DFT results

| Crystal | Space group | System | Functional | Work function [eV] |
|---|---|---|---|---|
| Li2LaAu | Pmmn | (001) surface | DFT (r2SCAN) | 2.87 |
| HfWSi | Pnma | (210)-oriented surface | r2SCAN+rVV10 | 4.57 |
| Y5HfN5 | C2/m | (010) surface | DFT (r2SCAN) | 2.15 |
| ZrFeCo | Imma | (013)-oriented surface | DFT (r2SCAN) | 4.04 |